Simulation summary

Q: What does HSE give for NaAu2AlF6 (space group R-3)?
A: The cell volume per atom is 13.3 Å^3/atom.

Task: estimate the r²SCAN+D3(BJ)-ATM result for Y3Bi5O4 (space group C2) (cell parameters taken from Y3Sc5O4).
Answer: density of electronic states g(E) within roughly 0.4 eV on either side of the Fermi level 0.215 states/eV per atom

Task: estimate the GGA-PBEsol result for MnVCo6In4 (space group C2/m).
Answer: magnetization M 0.52 μB/atom

Task: estimate the r²SCAN result for CaPtLi2 (space group P4/mmm) (cell parameters taken from CaPtAu2).
Answer: mean nearest-neighbour (NN) spacing 2.952 angstrom and ⟨d⟩ from the Li site to its 12 NNs 2.956 angstrom

Q: What does HSE give for MgLa2Zn3Al4 (space group P-4m2)?
A: The cell volume per atom is 21.0 Å^3/atom.

Q: What does SCAN+rVV10 give for Sn2SeS3 (space group R-3m) (+2.4% biaxial strain in the (0001) plane, other dimensions held)?
A: The ΔE vs. the undeformed cell is 9.584 meV/atom and the mean in-plane normal stress in the tension-positive convention is 2.538 GPa.

Task: estimate the PET-OMat-S (machine-learned potential) result for CrGe2 (space group Fmmm).
Answer: maximum zone-centre phonon frequency ω_max of the modelled cell 262.2 cm^-1

Q: What does AM05 give for AgSeO3 (space group P2_1/m)?
A: The theoretical band gap is 0.95 eV.

Q: What does r²SCANh give for MgCd4Te5 (space group I-4m2) (-2% (001) biaxial strain)?
A: The theoretical minimum vertical band gap is 1.964 eV, the ΔE vs. the undeformed cell is 3.690 meV/atom and the mean in-plane normal stress in the tension-positive convention is -0.864 GPa.

Q: What does r²SCAN give for CaPtAuIn (space group R3m)?
A: The cell volume per atom is 22.1 Å^3/atom.

Task: estimate the GGA-PBEsol result for Hf2S (space group P6_3/mmc) (-0.75% (0001) biaxial strain) (remark: without LO-TO splitting).
Answer: top zone-centre optical mode 327 cm^-1

Task: estimate the PET-OMat-S (machine-learned potential) result for CoCu2Sn2 (space group P-6m2).
Answer: lowest ω_opt(Γ) (< 0 if imaginary) 100.4 cm^-1

Task: estimate the MACE-MPA-0 (machine-learned potential) result for MgYSc2O (space group P4/mmm).
Answer: bulk modulus K 85 GPa

Q: What does HSE give for MgHg4Se3Te2 (space group R3m) (on the lattice of MgCd4Se3Te2)?
A: The theoretical band gap is 0.00 eV.

Task: estimate the rVV10 result for BeMgSn2P4 (space group I-42m).
Answer: elastic-constant Debye temperature TD 372.0 K

Q: What does GGA-PBEsol give for orthorhombic NiGe (space group Pnma) (-3% [010] uniaxial strain)?
A: The λ is 0.233 and the electron MFP at 300 K is 12.16 nm.

Task: estimate the HSE result for wurtzite GaN (space group P63mc) (+2% biaxial strain in the (11-20) plane).
Answer: theoretical band gap 2.83 eV
Experiment gives unstrained GaN (hexagonal, P63mc) a band gap of 3.44 eV (298 K).

Q: What does HSE give for δ′-NbN (+1.5% [1-100] uniaxial strain)?
A: The lowest ω_opt(Γ) (< 0 if imaginary) is 170.4 cm^-1.

Q: What does HLE16 give for Sr2PbGe3Sb3As (space group Cm) (remark: doubtful: the gap is so narrow that the bands may be inverted)?
A: The me* is 0.16 mₑ.

Task: estimate the MACE-MPA-0 (machine-learned potential) result for Cd4HgO5 (space group I4/m).
Answer: lowest ω_opt(Γ) (< 0 if imaginary) 74.68 cm^-1

Task: estimate the HISS result for wurtzite CdO (space group P6_3mc).
Answer: lowest ω_opt(Γ) (< 0 if imaginary) 66.02 cm^-1

Q: What does r²SCAN+D4 give for TeS2 (space group C2) (+1.2% (100) biaxial strain)?
A: The ΔE vs. the undeformed cell is 1.176 meV/atom and the mean in-plane normal stress in the tension-positive convention is 0.597 GPa.

Q: What does r²SCAN+rVV10 give for B2 IrAl (space group Pm-3m)?
A: The density of electronic states g(E) within roughly 0.2 eV on either side of the Fermi level is 0.221 states/eV per atom and the average Fermi velocity is 4.008 10⁵ m/s.

Q: What does SevenNet-l3i5 (machine-learned potential) give for SrGaTaS5 (space group C2/c) (remark: without LO-TO splitting)?
A: The top zone-centre optical mode is 455 cm^-1.